Computed values

| crystal | symmetry | case | functional | remark | result |
|---|---|---|---|---|---|
| Co-Ag-Al compound CoAgAl$_2$ | P4/mmm, no. 123 | (001) in-plane biaxial strain of -3%, no out-of-plane cell relaxation | PBEsol | - | magnetic moment per atom 0.1 μB per atom |
| cobalt nickel silicide (CoNi$_4$Si$_{10}$) | R$\bar{3}$m, no. 166 | uniaxially strained by +2% along [0001] | LDA | - | density of states within about 0.4 eV of the Fermi energy 0.229 states/eV per atom; E$_{strain}$ 3.985 meV per atom; stress along the uniaxial loading direction (positive for tension) 4.829 GPa |
| Ti-Ru-Ir-Al compound TiRuIrAl | P4mm, no. 99 | uniaxially strained by +2% along [110] | r2SCAN | without LO-TO splitting | highest Γ-point phonon frequency 414 cm^-1 |
| strontium zirconium selenide | P6$_3$/mmc, no. 194 | external pressure of 0.5 GPa | r2SCAN | - | volume change -1.181 % |
| magnesium copper chloride (Mg$_3$CuCl$_8$) | - | ultrathin sheet, +0.8% equibiaxial in-plane strain | PBEsol | - | electron work function 7.1 eV |
| Ta-W-Pt compound Ta$_3$W$_2$Pt$_5$ | P4/mmm, no. 123 | (001) in-plane biaxial strain of -1.5% | PBE | - | density of states within about 0.2 eV of the Fermi energy 0.688 states/eV per atom; E$_{strain}$ 10.41 meV per atom; ⟨σ$_∥$⟩ (tension positive) -7.130 GPa |
| PtMoSe$_2$Te$_2$ | P3m1, no. 156 | - | r²SCAN+D3(BJ) | - | computed E$_{gap}$ 0.0 eV |
| ordered Zn$_{0.5}$Hg$_{0.5}$Te | P$\bar{4}$m2, no. 115 | (001) in-plane biaxial strain of +1% | WC | - | E$_{strain}$ 0.792 meV per atom; ⟨σ$_∥$⟩ (tension positive) 0.489 GPa |